At the vdW-DF-cx level, Au at the Pd position (site 2 of 2) in monoclinic Pd₂P₂O₇ (palladium pyrophosphate) [C2/c] (sublattice concentration 1/8) (remark: doubtful: it includes the strain energy of another functional's geometry) shows a ΔE_sub of 1.4 eV. According to rev-vdW-DF2, In at the Cd position (next to 1 S and 3 Te) in trigonal CdZn₃S₃Te [P3m1] (sublattice concentration 1/6) (remark: doubtful: it includes the strain energy of another functional's geometry) has a ΔE_sub of 0.8 eV. According to rev-vdW-DF2, Cs at the Ba position in tetragonal Ba₂Pd₄CuSn₃ [P4̄m2] (sublattice concentration 1/8) (remark: doubtful: it includes the strain energy of another functional's geometry) has a ΔE_sub of 2.2 eV. According to HSE06, Nb at the Pd position in PdCoO₂ delafossite (sublattice concentration 1/7) (remark: doubtful: it includes the strain energy of another functional's geometry) has a ΔE_sub of -1.4 eV. At the BLYP level, Bi at the Se position in tetragonal MgCdSe₂ [P4̄m2] (sublattice concentration 1/16) (remark: doubtful: it includes the strain energy of another functional's geometry) shows a ΔE_sub of 3.1 eV. At the PBEsol level, Fe at the Cu position in cubic PtCu₃ [Pm3̄m] (sublattice concentration 1/24) shows a ΔE_sub of 0.2 eV. According to r2SCAN, I at the Te position in monoclinic CoTeBr [Cm] (sublattice concentration 1/12) (remark: doubtful: it includes the strain energy of another functional's geometry) has a ΔE_sub of 0.2 eV. According to HSE06, Sb at the Sn position in tetragonal PtPd₉Sn₂ [P4/mmm] (sublattice concentration 1/8) (remark: doubtful: it includes the strain energy of another functional's geometry) has a ΔE_sub of 0.4 eV. According to vdW-DF-C09, Mg at the Ca position (site 1 of 2) in rhombohedral NaCa₂AgBr₆ [R3] (sublattice concentration 1/6) (remark: doubtful: it includes the strain energy of another functional's geometry) has a ΔE_sub of 1.9 eV. According to LDA, Au at the Zn position (site 2 of 2) in rhombohedral Rh₃Zn [R3̄m] (sublattice concentration 1/9) (remark: doubtful: it includes the strain energy of another functional's geometry) has a ΔE_sub of 1.6 eV. According to MACE-MPA-0+D3(BJ) (machine-learned potential), Mn at the Ag position in monoclinic Ag₂HgSnSe₂Te₂ [C2] (sublattice concentration 1/8) has a ΔE_sub of -0.3 eV. According to HSE06, Nb at the Si position in thortveitite (scandium disilicate) [C2/m] (sublattice concentration 1/8) has a ΔE_sub of 2.6 eV. According to LDA, Au at the Ni position (6-fold site) in hexagonal HfNiAl [P6̄2m] (sublattice concentration 1/9) (remark: doubtful: it includes the strain energy of another functional's geometry) has a ΔE_sub of 0.7 eV. According to PBEsol, Lu at the Ti position in monoclinic barium orthotitanate (sublattice concentration 1/4) has a ΔE_sub of 3.5 eV. According to HSE06, Pb at the Al position (site 2 of 2) in tetragonal SrAl₂Te₄ [P4/nbm] (sublattice concentration 1/8) (remark: doubtful: it includes the strain energy of another functional's geometry) has a ΔE_sub of 1.7 eV. According to HSE06, In at the Zr position in a sheet of ZrPtSSe₃ (sublattice concentration 1/6) (remark: doubtful: it includes the strain energy of another functional's geometry) has a ΔE_sub of 4.0 eV. At the TM level, Ag at the Cu position in monoclinic HCuOF [P2₁/c] (sublattice concentration 1/8) (remark: doubtful: it includes the strain energy of another functional's geometry) shows a ΔE_sub of 1.5 eV. According to r2SCAN, Bi substituting for Te in Ag2SnSTe2 [Cm] (1 in 12) (remark: doubtful: it includes the strain energy of another functional's geometry) has a ΔE_sub of 1.3 eV. According to vdW-DF3-opt2, Pb at the Al position (12-fold site) in tetragonal Ti₂Co₃Al₃ [P4mm] (sublattice concentration 1/12) (remark: doubtful: it includes the strain energy of another functional's geometry) has a ΔE_sub of 1.9 eV. According to MACE-MPA-0 (machine-learned potential), Ni at the Fe position in tetragonal RuFeIr₆ [P4/mmm] (sublattice concentration 1/4) has a ΔE_sub of 0.3 eV. At the LDA level, As at the Se position (next to 2 Pb and 4 Sn) in triclinic PbSnSe₂ [P1̄] (sublattice concentration 1/12) (remark: doubtful: it includes the strain energy of another functional's geometry) shows a ΔE_sub of 1.0 eV. At the r2SCAN+D3(BJ) level, Al at the Si position in tetragonal Ag₂ZnSiTe₄ [I4̄2m] (sublattice concentration 1/5) (remark: doubtful: it includes the strain energy of another functional's geometry) shows a ΔE_sub of -1.2 eV. At the optPBE-vdW level, Sn at the Ta position in orthorhombic TaNb₂Ge₆ [C222] (sublattice concentration 1/4) (remark: doubtful: it includes the strain energy of another functional's geometry) shows a ΔE_sub of 3.5 eV. At the r2SCAN level, As at the Si position (next to 3 Ge and 1 Si) in monoclinic Ge₃Si [C2] (sublattice concentration 1/6) shows a ΔE_sub of 0.4 eV.